Calculated properties

tetragonal CdSnBi2 (space group P-4m2)
functional: r2SCAN+rVV10
mean atomic volume: 30.3 Å^3/atom